Calculations on InMg<sub>3</sub>Co (space group P4/mmm) with WC (remark: doubtful: it includes the strain energy of another functional's geometry) yield a ΔE<sub>mix</sub> vs. Pm-3m CoIn<sub>4</sub> and Pm-3m CoMg<sub>4</sub> of -67.12 meV per atom.
With r2SCAN+rVV10, we obtain for a neutral He interstitial in Zr4PN2 (space group Cmcm) (28-atom cell) an electronic DOS in a window of about ±0.4 eV centered on the Fermi energy of 0.415 states/eV per atom.
Calculations on VTiHf<sub>2</sub>N<sub>4</sub>(11-20) surface (space group R-3m) (7.7 Å slab) with DFT (PBEsol) yield a mean nearest-neighbor separation of 2.030 Å, a film thickness t from the outermost nuclear positions of 6.121 Å and a minimum interatomic distance of 1.910 Å.
With DFT-LDA, we obtain for Sn<sub>4</sub>AuNi (space group P4/mmm) an average volume per atom of 21.7 Å3/atom.
With hybrid DFT (HSE06), we obtain for La<sub>6</sub>C<sub>2</sub>N (space group C2/m) a calculated electronic band gap of 0.00 eV.
Calculations on HfCuP<sub>2</sub>(101) surface (space group P4/nmm) (9.9 Å slab) with DFT (r2SCAN) yield a mean nearest-neighbor separation of 2.446 Å, a film thickness t from the outermost nuclear positions of 9.268 Å and a minimum interatomic distance of 2.332 Å.
With DFT (PBEsol), we obtain for CrCsSe<sub>2</sub>(11-20) surface (space group R-3m) (5.8 Å slab) a maximum spin magnetic moment on a single atom of 3.040 Bohr magnetons.
Calculations on neutral interstitial H in Sr<sub>2</sub>RaF<sub>6</sub> (space group I4/mmm) (36 atoms per supercell) with rMS-RPBEl yield a calculated largest spacing between adjacent energy levels near the Fermi level of 3.944 eV and a calculated E<sub>LUMO</sub> − E<sub>HOMO</sub> of 3.944 eV.
Calculations on IrFe<sub>3</sub> (space group Pmmn) with MS-PBEl (remark: doubtful) yield an electronic DOS in a window of about ±0.2 eV centered on the Fermi energy of 0.787 states/eV per atom, a near-E<sub>F</sub> spin polarization of 25.72 % and a maximum spin magnetic moment on a single atom of 2.251 Bohr magnetons.
With HSEsol, we obtain for a neutral Ti interstitial in TiSn3S8 (space group R-3m) (24-atom cell) (remark: doubtful) a net magnetic moment of the simulation cell (spin only) of 0.239 Bohr magnetons and a maximum spin magnetic moment on a single atom of 0.053 Bohr magnetons.
Calculations on Au3CuIn (space group Pmmn) with DFT (r2SCAN) yield a unit-cell edge length a of 4.186 Å, a lattice constant b of 5.557 Å, a c of 7.897 Å, a theoretical density of 13.91 g cm⁻³, a mean nearest-neighbor separation of 2.682 Å and a minimum interatomic distance of 2.599 Å.
Calculations on the (101) surface of Mg2TiAu3 (space group P4/mmm) (12.0 Å film) with DFT (PBEsol) yield a magnetization M of 0.16 Bohr magnetons per atom.